First-principles data

Crystal & Symmetry & Case & Functional & Remark & Result & expt. \\
\hline
rhombohedral tungsten disulfide & - & sheet, 2-layer stack & LDA & - & average electron effective mass 0.30 m₀ & - \\
L11 NiCu & R-3m & - & r²SCAN & doubtful: it includes the strain energy of another functional's geometry & enthalpy of formation 0.04 eV per atom & - \\
La$_{9}$Pd$_{2}$Pt$_{4}$ intermetallic & P1 & - & GGA-PBEsol & - & D(E) averaged from about 0.4 eV below to about 0.4 eV above E$_{F}$ 0.979 states/eV per atom; mixing enthalpy with respect to R-3 La$_{3}$Pt$_{2}$ and R-3 La$_{3}$Pd$_{2}$ -1.973 meV per atom & - \\
Ga$_{2}$AlN$_{2}$As & P3m1 & oxygen atom occupying a nitrogen lattice site (next to 1 Al and 3 Ga), O doping level: 25% & GGA-PBEsol & - & D(E) averaged from about 0.4 eV below to about 0.4 eV above E$_{F}$ 0.176 states/eV per atom & - \\
TiHfCN (11-20) & R3m & 4.7-Å-thick slab & GGA-PBEsol & - & D(E) averaged from about 0.2 eV below to about 0.2 eV above E$_{F}$ 0.334 states/eV per atom & - \\
bismuth telluride & R-3m & sheet, 1-layer & PBE+D3 & - & conduction band minimum below the vacuum level 4.19 eV & Bi2Te3 (R-3m): electron affinity = 5.2 eV \\
Y$_{3}$Si$_{2}$F & P-4m2 & neutral fluorine-site vacancy, calculated in a cell of 24 atoms & GGA-PBE & - & D(E) averaged from about 0.4 eV below to about 0.4 eV above E$_{F}$ 0.701 states/eV per atom & - \\
CdHg$_{3}$Te$_{4}$ (cadmium mercury telluride) & P-43m & - & GGA-PBEsol & - & highest Γ-point phonon frequency of the simulation cell 154.6 1/cm; mixing enthalpy with respect to F-43m HgTe and F-43m CdTe 3.880 meV per atom & - \\